First-principles data

Pca2₁ Hf₀.₅Zr₀.₅O₂ with 6.25% Pr on cation sites, compensated by vacancies on 1.56% of O sites, zero stress, single Hf₁₅Zr₁₅Pr₂O₆₃ SQS, homogeneous polarization switching via the tetragonal phase / r2SCAN (remark: not checked against measurements; the tetragonal structure is distorted) / ferroelectric switching energy barrier: 51.8 meV per formula unit / energy of the switched state relative to the initial state, with the dopant sites unchanged: 35.4 meV per formula unit / spontaneous polarization Ps (half the switched charge along c): 46.1 μC cm⁻²
vapor-phase reaction of the amidinate Rh(Me-amd)(CO)₂ with SiH₂Cl₂ yielding RhH(Me-amd)(SiHCl₂)(CO)₂, Me-amd: N,N'-dimethylacetamidinate / PBE0-D3(BJ)//ωB97X-D3(BJ) (remark: the same calculation in ωB97M-V missed its lab check on activation energies) / ΔH‡(298 K) relative to separated reactants on the singlet surface: 26.7 kJ mol⁻¹